DFT results

Calculations on hexagonal ZnCsAs (P63/mmc, No. 194) (temperature: 300, carriers: electrons, doping: 19) with r2SCAN meta-GGA yield an AMSET-calculated n-type mobility at 300 K along the axis with the second-highest mobility of 71 cm²/(V s), a relative contribution of polar optical phonons to electron scattering in the pure crystal at 300 K of 99 %, an electron mobility at n = 10¹⁹ cm⁻³ and 300 K (AMSET) of 128 cm²/(V s), an electrical conductivity at an electron concentration of 10¹⁹ cm⁻³ and 300 K (AMSET) of 206 S/cm, a deformation potential Ξ of the conduction band of 1.8 eV and an ε_inf specified in the AMSET settings of 8.4.